Within LAK, BiNbSe₂Te₂ [P-6m2, No. 187] is found to have a density of states within about 0.2 eV of the Fermi energy of 0.646 states/eV per atom.

Within revPBE, BaZn [Pm-3m, No. 221] is found to have a density of states within about 0.2 eV of the Fermi energy of 0.782 states/eV per atom and a mean Fermi velocity ⟨v_F⟩ of 5.890 10⁵ m/s.

Within DFT (PBEsol), Pb₂FeTeO₆ [Fm-3m, No. 225] (remark: doubtful) is found to have a density of states within about 0.2 eV of the Fermi energy of 0.216 states/eV per atom and a DOS spin polarization near E_F of -87.30 %.

MgSnSTe [P4/mmm] (at 1.5 GPa) was studied in DFT (PBE) (remark: doubtful), where its density of states within about 0.2 eV of the Fermi energy equals 0.100 states/eV per atom.

Within DFT-LDA, LaLuFe₂O₆ [R32, No. 155] is found to have a density of states within about 0.2 eV of the Fermi energy of 0.651 states/eV per atom, a DOS spin polarization near E_F of -57.40 % and a maximum site-projected spin moment of 2.219 μ_B.

tantalum [Im-3m, No. 229] ([110] axis strained by +2.4%, remaining dimensions unchanged) was studied in r2SCAN meta-GGA, where its density of states within about 0.2 eV of the Fermi energy equals 1.300 states/eV per atom, its mean Fermi velocity ⟨v_F⟩ equals 5.927 10⁵ m/s, its E_strained − E_unstrained equals 9.571 meV per atom and its uniaxial stress (+ tensile, − compressive) equals 6.907 GPa.

Within DFT (PBEsol), CrW₂CN₂ [Imm2, No. 44] (remark: not the ground state) is found to have a density of states within about 0.2 eV of the Fermi energy of 0.477 states/eV per atom, a DOS spin polarization near E_F of 31.34 % and a maximum site-projected spin moment of 2.341 μ_B.

Within r2SCAN meta-GGA, zirconium monosulfide [P6₃/mmc, No. 194] (lattice parameters set to TiS values) is found to have a density of states within about 0.2 eV of the Fermi energy of 0.435 states/eV per atom and a mean Fermi velocity ⟨v_F⟩ of 4.601 10⁵ m/s.

Within WC, SnBiSbSe₄ [R3m, No. 160] (-1% [0001] uniaxial strain) is found to have a density of states within about 0.2 eV of the Fermi energy of 0.347 states/eV per atom.

ordered Mg₀.₅Zn₀.₅SnO₂ [Pmmm, No. 47] (lattice parameters set to MgCu₂ZnO₄ values) was studied in DFT (PBEsol), where its density of states within about 0.2 eV of the Fermi energy equals 0.287 states/eV per atom.

LiRh [P-6m2, No. 187] (lattice parameters set to LiPt values) was studied in r2SCAN meta-GGA, where its density of states within about 0.2 eV of the Fermi energy equals 0.931 states/eV per atom.

iron(II) telluride [Fm-3m, No. 225] was studied in rSCAN (remark: not the ground state), where its density of states within about 0.2 eV of the Fermi energy equals 1.925 states/eV per atom, its mean Fermi velocity ⟨v_F⟩ equals 2.146 10⁵ m/s, its DOS spin polarization near E_F equals -79.90 % and its maximum site-projected spin moment equals 2.995 μ_B. Experiment gives FeTe (P4/nmm) an ordered moment of 2 μB (for Fe).